{"formula": "Sb5AlP6", "sg": "Pm, #6", "xc": "GGA-PBE", "volumetric mass density [g/cc]": 4.847, "average distance from each atom to its closest neighbor [angstrom]": 2.564, "unit-cell edge length a [angstrom]": 7.127, "b-axis lattice constant [angstrom]": 3.913, "length of lattice vector c [angstrom]": 10.15, "conventional unit-cell parameter β [degrees]": 95.81}
{"formula": "Co3NiSi8", "sg": "Pmmm", "case": "+3% uniaxial strain along [100]", "xc": "GGA-PBE", "maximum distance from Ni to its first-shell neighbors [angstrom]": 2.355, "strain averaged over the two transverse directions [%]": -0.840}
{"formula": "intermetallic RhCuAl4", "sg": "P4/mmm, #123", "case": "external pressure of 2.5 GPa", "xc": "PET-OMat-S (machine-learned potential)", "cell volume per atom [Å^3/atom]": 16.3}
{"formula": "SnSi6Ge7", "sg": "R3, #146", "case": "ε_biax = +1.6% in the (0001) plane", "xc": "rVV10", "remark": "doubtful: the gap is so narrow that the bands may be inverted", "average electron effective mass [m_e]": 0.13}
{"formula": "tetragonal lead titanate", "case": "ε_biax = -2% in the (110) plane", "xc": "GGA-PBE", "remark": "doubtful: it relaxed to a cell whose proportions differ from the given one's by over 8%", "orientationally averaged effective hole mass (harmonic average) [m_e]": 0.516, "strain-induced change in total energy [meV/atom]": 6.035, "mean in-plane normal stress in the tension-positive convention [GPa]": -3.551}
{"formula": "HfNb2Mo3N6", "sg": "P3m1", "case": "+3% uniaxial strain along [1-100]", "xc": "PET-MAD-S 1.6 (machine-learned potential)", "cell volume per atom [Å^3/atom]": 10.8}
{"formula": "NaBiTe2 (sodium bismuth telluride)", "sg": "R-3m, #166", "xc": "PW91", "cell volume per atom [Å^3/atom]": 33.7}
{"formula": "Ge7Si", "sg": "P3m1", "case": "-1.5% uniaxial strain along [11-20]", "xc": "Tersoff (force field)", "strain-induced change in total energy [meV/atom]": 2.262, "uniaxial tensile stress (negative in compression) [GPa]": -2.155}
{"formula": "cadmium telluride", "case": "+1.2% [110] uniaxial strain", "xc": "bond-order (force field)", "strain-induced change in total energy [meV/atom]": 0.655, "uniaxial tensile stress (negative in compression) [GPa]": 0.509}
{"formula": "AlSi2O6", "sg": "C222, #21", "case": "ε_biax = -2% in the (001) plane", "xc": "GGA-PBEsol", "maximum distance from O to its first-shell neighbors [angstrom]": 1.733, "out-of-plane strain normal to (001) [%]": 2.737}
{"formula": "wurtzite AlN", "sg": "P63mc", "case": "+1% biaxial strain in the (0001) plane", "xc": "GGA-PBE", "unit-cell edge length a [angstrom]": 3.163, "length of lattice vector c [angstrom]": 4.996, "volumetric mass density [g/cc]": 3.144, "average distance from each atom to its closest neighbor [angstrom]": 1.916, "minimum distance from N to its nearest neighbors [angstrom]": 1.916, "maximum distance from N to its first-shell neighbors [angstrom]": 1.919, "expt.": "unstrained AlN (wurtzite, P63mc): a = 3.111, c = 4.979 Å, density 3.26 g/cm³ (300 K)"}
{"formula": "Pd2NiSn", "sg": "Pmmn", "xc": "SevenNet-0 (machine-learned potential)", "bulk modulus [GPa]": 162}
{"formula": "alpha-cesium chloride", "xc": "GGA-PBE", "average high-frequency dielectric constant": 2.745, "long-wavelength refractive index n∞ averaged over polarisation directions": 1.657, "birefringence Δn (ne − no)": 0.000, "expt.": "electronic permittivity 2.6 (square of refractive index), refractive index 1.64 (at 589.3 nm)"}
{"formula": "nickel germanide", "sg": "Pm-3m, #221", "xc": "GGA-PBE", "volumetric mass density [g/cc]": 8.265, "average distance from each atom to its closest neighbor [angstrom]": 2.578, "unit-cell edge length a [angstrom]": 2.977, "avg. NN distance at the Ge site (8 neighbors) [angstrom]": 2.578}
{"formula": "AlGaPSb", "sg": "R3m, #160", "case": "-2.25% biaxial strain in (0001), no Poisson relaxation", "xc": "LDA", "remark": "doubtful", "mean density of states in a window of roughly ±0.2 eV centred on EF [states/eV per atom]": 0.036}
{"formula": "CuLiIBr", "sg": "R3m, #160", "xc": "GGA-PBE", "calculated smallest valence-to-conduction band gap at the same k-point [eV]": 1.206}
{"formula": "intermetallic Ru2Co3Au3", "sg": "P4mm, #99", "case": "+2% [100] uniaxial strain, lateral dimensions fixed", "xc": "MACE-MPA-0 (machine-learned potential)", "strain-induced change in total energy [meV/atom]": 3.760, "uniaxial tensile stress (negative in compression) [GPa]": 4.040}
{"formula": "zirconium diboride", "sg": "P6/mmm, #191", "case": "lattice parameters set to AlB2 values", "xc": "GGA-PBE", "mean density of states in a window of roughly ±0.2 eV centred on EF [states/eV per atom]": 0.091}
{"formula": "CoLi2GeO4", "sg": "P2/m, #10", "xc": "rigid-ion Morse (force field)", "cell volume per atom [Å^3/atom]": 9.0}
{"formula": "wurtzite InP", "sg": "P63mc", "xc": "BLYP", "arithmetic mean of the Voigt and Reuss shear moduli [GPa]": 29.42, "polycrystalline Young's modulus (Hill) [GPa]": 73.34, "elastic constant C11 [GPa]": 91.66, "elastic constant C12 [GPa]": 31.96, "elastic constant C13 [GPa]": 20.65, "elastic constant C33 [GPa]": 103.7, "expt.": "InP (F-43m): shear modulus 34 GPa, Young's modulus 89 GPa"}
{"formula": "NbYN2S", "sg": "P-6m2, #187", "case": "+1% [0001] uniaxial strain, lateral dimensions fixed", "xc": "GGA-PBEsol", "average distance from each atom to its closest neighbor [angstrom]": 2.191, "minimum distance from S to its nearest neighbors [angstrom]": 2.790, "maximum distance from S to its first-shell neighbors [angstrom]": 2.907}
{"formula": "Li2MnV3O8 (lithium manganese vanadium oxide)", "sg": "R3m, #160", "xc": "GGA-PBE", "net magnetization [Bohr magnetons per atom]": 0.57}
{"formula": "Al3PAs2", "sg": "P3m1, #156", "xc": "GW (G0W0 from PBE)", "calculated band-gap energy [eV]": 1.98}
{"formula": "K2CuSb (potassium copper antimonide)", "sg": "Cmcm, #63", "case": "ε_biax = +1% in the (001) plane", "xc": "TASK", "orientationally averaged effective hole mass (harmonic average) [m_e]": 1.964}
{"formula": "BaCdF4 (barium cadmium fluoride)", "sg": "R-3m, #166", "xc": "GGA-PBEsol", "arithmetic mean of the Voigt and Reuss shear moduli [GPa]": 14.21, "polycrystalline Young's modulus (Hill) [GPa]": 40.22, "elastic constant C11 [GPa]": 88.22, "elastic constant C12 [GPa]": 76.38, "elastic constant C13 [GPa]": 66.45}
{"formula": "WSO6", "sg": "P4mm", "xc": "GGA-PBE", "volumetric mass density [g/cc]": 5.020, "average distance from each atom to its closest neighbor [angstrom]": 1.609, "unit-cell edge length a [angstrom]": 4.864, "avg. NN distance at the S site (5 neighbors) [angstrom]": 1.598}
{"formula": "ordered Nb0.5Ta0.5Ge", "sg": "Pmm2, #25", "xc": "LDA", "calculated band-gap energy [eV]": 0.00}
{"formula": "intermetallic MnFePtNi", "sg": "Cmmm, #65", "case": "external pressure of 1.5 GPa", "xc": "MACE-MPA-0 (machine-learned potential)", "cell volume per atom [Å^3/atom]": 13.1}
{"formula": "Hf2TiSnO8 (hafnium titanium tin oxide)", "sg": "P2, #3", "xc": "SevenNet-0 (machine-learned potential)", "bulk modulus [GPa]": 181}
{"formula": "Rb2SiBrI5", "sg": "I4mm, #107", "xc": "r²SCAN", "cell volume per atom [Å^3/atom]": 39.9}
{"formula": "SnZr2SrBa2O9", "sg": "P3m1, #156", "xc": "HSE06@PBE", "calculated band-gap energy [eV]": 5.79}
{"formula": "Hf3TiN4", "sg": "P21/m", "case": "-1.2% biaxial strain in the (100) plane", "xc": "GGA-PBEsol", "cell volume per atom [Å^3/atom]": 10.7}